Formula & System & Method & Remark & Activation barrier relative to the adsorbed reactant [eV] \\
\hline
reaction Ru(Me-amd)2(CO)2* → Ru(Me-amd)2(CO)* + CO* on Ru(10-15) precovered with 5.9 CH3 per nm² & 1.69 nm² cell, Me-amd: N,N'-dimethylacetamidinate & rev-vdW-DF2 & this method missed its lab check on clean surfaces' barriers; the layer rearranges into a higher form than its reference, and a lower one may exist; the saddle has no imaginary mode on a rigid slab; the search may have missed a lower arrangement of the layer & 0.42 \\
reaction Rh(MeCp)(chd)* → Rh(cyclo[CH2CHCHCHCHCH])(MeCp)* + H* on Rh(211) precovered with 7.3 CO per nm² & 1.78 nm² cell, chd: 1,3-cyclohexadiene & RPBE//rev-vdW-DF2 & the barrier may be too low, as DFT didn't follow the whole path; the reactant is unbound in this method, so this means little & 0.81 \\